Relaxed structures from a DFT study of a Ga vacancy near the interface of Al2O3 on In0.5Ga0.5As(110)

They can include metastable forms and reference structures, such as a clean host or a free molecule. Learned potentials proposed many of the starting structures, and made any amorphous part.

A periodic cell (Al120As108Ga59H8In48O180, net moment 1 μB), relaxed in HSE06:
523
Lattice="11.849 12.4576 0 -11.849 12.4576 0 0.4713 -0.3127 30.4117" pbc="T T T"
As 1.614 4.128 0.16
As 1.603 8.234 0.205
As -4.501 8.267 0.177
As 7.342 8.271 0.181
As 1.619 16.584 0.17
As 1.601 20.685 0.201
As -10.249 12.429 0.321
As 1.602 12.43 0.342
As -4.044 16.611 0.434
As 7.808 16.61 0.44
Ga 3.065 6.187 0.496
Ga 3.068 18.643 0.5
Ga -2.782 14.376 0.64
Ga 9.066 14.376 0.644
Ga -2.956 6.465 0.659
Ga -2.916 10.037 0.714
Ga 8.929 10.039 0.717
Ga -2.962 18.925 0.66
Ga -9.148 10.293 0.849
As -4.11 12.289 0.82
As 7.736 12.291 0.833
Ga 2.701 10.293 0.872
Ga -9.134 14.547 0.884
Ga 2.721 14.546 0.9
H -3.296 12.304 2.099
H 8.554 12.305 2.111
In 0.196 4.127 2.369
In 0.197 16.587 2.379
In 0.249 20.674 2.447
In -5.804 8.204 2.464
In 0.251 8.218 2.452
In 6.04 8.208 2.469
In -11.711 12.351 2.503
In 0.143 12.353 2.526
In -5.758 16.617 2.485
In 6.096 16.615 2.498
As -1.381 2.026 2.641
As -1.429 6.199 2.567
As 4.417 6.162 2.582
As -7.46 10.247 2.624
As -1.424 10.238 2.647
As -1.381 14.486 2.637
As -7.411 14.565 2.619
As 4.439 14.567 2.64
As 4.421 18.617 2.587
As -1.434 18.657 2.568
As -1.427 22.693 2.647
As 4.387 10.251 2.65
In -6.027 12.388 2.677
In 5.824 12.39 2.698
As 1.663 4.101 4.582
Ga -2.845 6.168 4.636
As -4.253 8.222 4.596
As 1.709 8.207 4.632
As 7.589 8.224 4.603
As -10.155 12.374 4.629
Ga -2.879 14.455 4.644
As -4.221 16.544 4.608
As 7.631 16.543 4.623
As 1.662 16.557 4.597
Ga -2.851 18.628 4.637
As 1.71 20.654 4.624
Ga 3.094 6.138 4.658
Ga -8.809 10.282 4.707
Ga -2.887 10.292 4.659
Ga 3.043 10.291 4.739
Ga 8.96 10.291 4.661
As -4.281 12.38 4.656
As 1.692 12.381 4.662
As 7.568 12.38 4.678
Ga -8.818 14.488 4.686
Ga 3.038 14.49 4.713
Ga 8.972 14.453 4.656
Ga 3.103 18.588 4.666
As -1.514 1.982 6.727
In 0.071 4.068 6.667
As -1.513 6.146 6.72
As 4.418 6.141 6.732
In -5.828 8.201 6.702
In 0.079 8.219 6.678
In 6.012 8.217 6.71
As -7.423 10.281 6.746
As -1.511 10.304 6.713
In -5.857 12.375 6.745
In 0.092 12.374 6.742
In 11.932 12.368 6.696
As -1.514 14.444 6.719
As -7.448 14.457 6.749
In -5.841 16.529 6.678
In 0.077 16.529 6.689
In 6.035 16.517 6.719
As -1.52 18.603 6.723
As 4.428 18.581 6.741
In 0.077 20.672 6.668
As -1.516 22.753 6.712
As 4.421 10.302 6.787
In 6.012 12.382 6.79
As 4.411 14.457 6.774
As 1.631 4.064 8.777
Ga -2.871 6.126 8.805
Ga 3.013 6.136 8.771
As -4.236 8.206 8.786
As 1.655 8.22 8.768
As 7.589 8.218 8.806
Ga -8.82 10.269 8.795
Ga -2.872 10.284 8.781
Ga 3.028 10.295 8.848
Ga 8.969 10.288 8.784
As -10.195 12.347 8.79
As -4.263 12.352 8.808
Ga -8.864 14.444 8.797
Ga -2.936 14.437 8.754
Ga 3.028 14.441 8.846
Ga 8.982 14.43 8.82
As -4.265 16.522 8.769
As 1.637 16.501 8.805
As 7.614 16.502 8.809
Ga -2.889 18.599 8.802
Ga 3.03 18.575 8.787
As 1.659 20.654 8.753
As 1.643 12.376 8.859
As 7.604 12.364 8.857
As 4.403 6.132 10.813
As -7.432 10.254 10.847
In -5.919 12.381 10.832
In -5.913 16.474 10.799
As 4.435 18.566 10.816
In 0.075 20.656 10.839
As -1.535 22.727 10.849
As -1.524 1.959 10.91
In 0.069 4.037 10.894
As -1.514 6.127 10.885
In -5.824 8.191 10.874
In 0.078 8.218 10.861
In 5.984 8.211 10.895
As -1.529 10.3 10.85
As 4.386 10.301 10.921
In 11.929 12.341 10.89
In 5.992 12.365 10.934
As -7.518 14.429 10.876
As -1.586 14.418 10.852
As 4.391 14.421 10.916
In 0.082 16.493 10.934
In 6.005 16.475 10.886
As -1.52 18.564 10.874
In 0.103 12.35 11.003
As 1.708 4.049 12.949
Ga -2.925 6.102 12.936
Ga 3.064 6.125 12.877
As 1.702 8.225 12.909
Ga -8.749 10.241 12.939
Ga 8.866 10.266 12.867
Ga -2.931 10.364 12.892
As -4.372 12.437 12.941
As -4.342 16.417 12.905
Ga -2.901 18.482 12.938
Ga 3.065 18.545 12.861
As 1.706 20.623 12.878
As 7.568 8.117 12.981
As -4.252 8.222 12.971
Ga 3.029 10.343 13.018
As -10.137 12.303 12.954
Ga -8.804 14.408 13.016
As -2.836 14.415 12.997
Ga 3.033 14.379 13.006
Ga 8.937 14.392 12.99
As 1.697 16.47 12.994
As 7.558 16.483 12.994
As 7.517 12.346 13.054
As 1.555 12.398 13.183
In -0.079 8.39 14.816
In -0.063 20.484 14.799
As -1.578 22.608 14.834
As -1.493 6.159 14.942
As -1.526 10.575 14.859
In 11.842 12.231 14.923
As -1.479 18.268 14.948
As -1.388 1.967 14.963
In 0.131 4.083 15.03
As 4.366 6.072 14.967
As -7.353 10.263 15.005
As 4.357 18.553 14.957
In -5.85 8.131 15.061
In 5.976 8.135 15.088
As 4.474 10.278 15.067
As -7.431 14.405 15.133
As 4.422 14.384 15.14
In 0.086 16.063 15.07
In 5.963 16.47 15.104
In -0.287 13.036 15.22
In -5.826 16.453 15.16
In -5.693 12.387 15.318
In 6.167 12.373 15.37
Ga 2.539 6.337 16.643
Ga 2.549 18.756 16.639
Ga -9.094 9.934 16.732
Ga 2.726 9.974 16.78
Ga -2.903 10.237 16.879
Ga 8.961 10.214 16.918
As -3.821 16.126 16.872
As 7.886 16.283 16.949
Ga -2.857 6.015 16.998
As -10.181 12.213 16.955
As 1.626 12.247 16.998
Ga -9.053 14.407 17.011
Ga -2.875 18.377 17.007
As 1.081 20.634 17.049
As 1.061 8.208 17.068
Ga 2.836 14.403 17.056
As 7.599 8.018 17.179
As -4.261 8.062 17.175
As 1.453 4.152 17.308
Ga 9.531 14.246 17.254
As 1.478 16.595 17.301
As -4.04 12.386 17.361
As 7.835 12.388 17.43
Ga -1.912 13.923 17.378
O 3.533 6.666 18.241
H -8.363 9.478 18.181
H 3.47 9.508 18.228
H -4.591 16.046 18.184
O 3.546 19.102 18.244
O -1.49 10.014 18.285
H 7.128 16.377 18.254
O -1.477 22.439 18.288
O -1.123 2.797 18.444
O -0.962 15.25 18.511
O -1.9 5.542 18.829
O -8.447 13.932 18.89
O 3.452 13.93 18.942
O -1.878 17.959 18.851
O 10.495 12.918 19.039
Al -0.563 4.404 19.05
O -1.343 12.942 19.089
O -6.856 16.573 19.09
O 4.998 16.572 19.134
Al -0.485 16.889 19.106
Al -0.803 11.337 19.214
Al 11.027 11.335 19.204
Al -9.73 12.602 19.303
Al 2.16 12.614 19.324
Al 3.829 5.374 19.372
Al 3.865 8.006 19.362
Al 3.828 17.826 19.395
Al 3.866 20.454 19.354
Al -4.777 8.493 19.624
Al 7.08 8.468 19.622
O -6.583 9.105 19.574
O 5.275 9.097 19.578
Al -2.081 9.137 19.729
O -3.761 9.917 19.694
O 8.089 9.895 19.689
Al -2.077 21.577 19.734
O 0.829 11.19 19.796
O 0.828 23.643 19.764
Al -0.69 1.813 19.943
O -3.056 7.697 19.858
O -3.045 20.133 19.86
Al -0.626 14.302 20.023
Al -7.825 15.199 19.959
Al 4.041 15.207 20.003
O -5.537 11.627 20.072
O 6.31 11.615 20.088
O 2.813 4.157 20.203
Al -2.839 6.062 20.239
O -8.59 11.275 20.2
O 3.268 11.276 20.229
O 2.815 16.613 20.235
Al -2.832 18.498 20.239
O 1.115 1.38 20.256
O 2.304 8.382 20.311
O 1.152 13.829 20.309
O 2.3 20.834 20.294
O 0.719 5.737 20.412
O 4.573 6.641 20.385
Al -6.925 10.649 20.372
Al 4.928 10.634 20.384
O -5.907 14.807 20.405
Al -5.607 16.527 20.351
Al 6.254 16.534 20.39
O 0.715 18.175 20.408
O 4.568 19.105 20.399
O -4.488 5.433 20.515
Al 1.947 10.112 20.547
O 5.964 14.814 20.451
O -4.487 17.87 20.493
Al 1.94 22.564 20.528
O -0.907 3.617 20.71
O -0.546 8.568 20.678
O -0.542 21.011 20.68
O -1.742 10.771 20.77
O 10.106 10.753 20.764
Al -3.714 11.239 20.776
Al 8.127 11.233 20.756
Al -5.503 13.19 20.769
Al 6.341 13.182 20.78
O -0.875 16.081 20.77
Al 0.816 7.424 20.878
Al 0.817 19.871 20.874
O -3.771 13.031 21.115
O 8.072 13.021 21.119
O -5.102 7.996 21.401
O 6.756 7.977 21.399
Al 1.681 4.662 21.464
Al 5.91 6.395 21.54
Al 1.681 17.11 21.492
Al -5.942 6.41 21.552
O -8.292 14.641 21.645
O -1.148 13.672 21.711
O 10.687 13.679 21.685
O 3.578 14.656 21.688
Al 1.865 1.826 21.776
Al 1.897 14.279 21.826
O -6.434 17.042 21.847
O -1.999 5.962 21.854
O 5.42 17.056 21.873
O -2.007 18.416 21.868
Al -0.624 9.977 21.973
Al -0.626 22.428 21.968
O -6.834 10.228 22.13
O 5.019 10.21 22.14
O -6.59 12.908 22.073
O 5.255 12.898 22.086
O 1.235 22.439 22.148
Al -1.61 4.232 22.22
O 1.236 9.982 22.163
Al -2.805 13.902 22.246
Al 9.037 13.903 22.238
Al -1.615 16.695 22.254
O -4.066 10.533 22.407
O 7.786 10.522 22.396
O 1.155 3.245 22.495
O 1.173 15.696 22.534
Al -5.355 9.289 22.561
Al 6.504 9.273 22.557
O -3.076 15.631 22.622
O 8.771 15.635 22.61
O 2.633 5.478 22.702
O 0.593 7.117 22.702
O 2.637 17.938 22.717
O 0.595 19.561 22.698
O -10.415 13.001 22.949
Al -1.193 7.187 22.983
O 1.45 12.995 22.987
Al -7.022 14.467 22.974
Al 4.845 14.462 23.002
Al -1.193 19.641 22.989
O 5.18 6.65 23.119
Al -0.344 12.907 23.078
Al 11.489 12.909 23.05
O 5.18 19.119 23.133
O -1.395 8.915 23.185
Al -7.067 11.652 23.25
O -1.391 21.369 23.184
Al 4.331 5.076 23.3
O -0.773 11.27 23.301
O 11.075 11.27 23.289
Al 4.788 11.637 23.258
Al 4.339 17.538 23.321
O -0.695 4.418 23.704
Al 1.99 9.699 23.731
O -2.881 12.931 23.723
O 8.968 12.929 23.716
O -0.69 16.875 23.729
Al 1.985 22.162 23.719
O 2.908 8.217 23.841
O 2.904 20.681 23.844
Al 1.979 6.658 23.898
Al 7.982 11.423 23.947
O -5.384 14.467 23.877
O 6.474 14.462 23.889
Al 1.981 19.119 23.909
Al -3.87 11.429 23.963
O -7.553 15.917 24.012
O 4.309 15.921 24.039
O -8.63 10.945 24.133
O 3.231 10.933 24.148
O -7.746 13.237 24.145
Al -4.23 15.793 24.112
Al 7.625 15.793 24.111
O 6.174 8.746 24.183
O -5.684 8.764 24.188
O -5.57 11.738 24.197
O 6.286 11.725 24.202
O 4.12 13.228 24.169
Al 0.487 3.032 24.277
Al 0.496 15.489 24.305
O -0.644 1.593 24.358
Al 4.548 7.681 24.387
O -0.638 14.052 24.378
Al 4.544 20.149 24.396
Al -9.486 13.059 24.474
Al 2.381 13.062 24.508
O -1.703 6.74 24.606
Al -1.106 10.071 24.599
O -1.697 19.199 24.615
Al -1.108 22.531 24.591
O -4.907 17.241 24.652
O 6.946 17.241 24.652
O 2.082 2.279 24.938
O 3.627 6.056 24.89
O 0.72 9.723 24.922
O 3.626 18.522 24.903
O 0.719 22.184 24.913
O -2.958 10.315 24.958
O 8.892 10.315 24.951
O 2.095 14.737 24.97
Al -0.593 5.37 25.244
Al -2.314 13.78 25.231
Al 9.535 13.777 25.225
Al -5.815 13.186 25.258
Al 6.029 13.169 25.273
O 8.847 15.412 25.349
Al -0.586 17.831 25.261
O 0.929 6.429 25.378
O -3.009 15.411 25.353
O 0.932 18.892 25.389
Al -8.136 15.289 25.548
Al 3.725 15.299 25.576
O 0.261 3.874 25.839
Al -5.275 8.531 25.903
Al 6.575 8.526 25.9
O 0.27 16.336 25.861
Al -8.516 11.071 25.973
Al 3.344 11.061 25.985
O -9.779 12.306 26.033
O -4.111 12.971 25.955
O 7.739 12.971 25.959
O -4.301 7.037 26.068
Al -2.552 7.059 26.139
O -7.009 8.206 26.118
O 4.84 8.2 26.11
O 2.082 12.297 26.055
O -4.3 19.491 26.072
Al -2.551 19.517 26.146
O -6.909 11.492 26.305
O 4.949 11.5 26.314
O -6.828 14.294 26.322
O 5.028 14.293 26.341
Al -4.981 17.795 26.284
Al 6.871 17.796 26.284
O -1.055 10.345 26.376
O -1.057 22.801 26.368
Al 3.802 5.646 26.622
Al 3.804 18.115 26.635
O 3.01 4.023 26.716
O -1.626 5.678 26.744
O 3.016 16.49 26.739
O 2.541 9.744 26.829
Al 0.674 9.977 26.773
Al -2.845 10.127 26.78
Al 9.005 10.128 26.774
O -1.625 18.138 26.754
O 2.536 22.209 26.822
Al 0.67 22.436 26.766
O -4.692 9.846 26.917
O 7.16 9.843 26.912
O -1.739 13.912 26.88
O 10.111 13.908 26.874
O 5.389 5.47 27.068
Al 1.202 6.848 27.125
O 5.394 17.932 27.071
Al 1.202 19.31 27.139
Al 1.339 3.7 27.23
Al -2.848 15.536 27.157
Al 9.002 15.534 27.152
O -2.379 8.396 27.27
Al 1.347 16.161 27.255
O -2.379 20.856 27.273
O 2.918 6.995 27.418
O 2.919 19.463 27.428
Al 3.762 8.593 27.499
O -4.105 16.788 27.479
O 7.745 16.786 27.479
Al 3.757 21.063 27.501
O 0.321 8.303 27.578
O 0.32 20.766 27.581
Al -6.077 10.76 27.679
Al 5.782 10.756 27.683
Al -3.916 12.828 27.717
Al 7.938 12.827 27.719
O 0.958 2.01 27.809
Al -10.078 12.814 27.808
Al 1.778 12.81 27.828
O 0.963 14.466 27.823
O 0.764 5.299 27.933
O 0.765 17.764 27.95
O -2.759 11.499 27.967
O 0.516 11.491 27.961
O 9.093 11.496 27.966
O 0.512 23.952 27.95
Al -6.882 13.691 28.068
Al 4.974 13.687 28.084
Al -0.747 1.888 28.242
Al -0.745 14.347 28.246
O -1.43 3.539 28.308
Al -0.971 5.238 28.332
O -5.552 12.363 28.284
O 6.305 12.357 28.294
O -8.448 13.032 28.255
O 3.407 13.033 28.278
O -3.789 14.473 28.27
O 8.067 14.472 28.273
O -1.43 15.997 28.315
Al -0.971 17.698 28.343
O -7.087 9.605 28.471
O 4.77 9.595 28.464
Al -1.168 8.275 28.609
Al -1.169 20.737 28.613
Al -1.113 11.507 28.777
Al 10.737 11.508 28.777
Al -4.888 15.797 28.842
Al 6.968 15.796 28.847
O 5.451 15.048 29.015
O -6.407 15.051 29
O -1.331 6.626 29.337
O -1.334 19.089 29.343
O -1.267 9.834 29.477
O -1.146 13.194 29.497
O 10.702 13.195 29.496
O -1.266 22.296 29.482
H 4.604 5.882 29.752
H 4.608 18.336 29.756
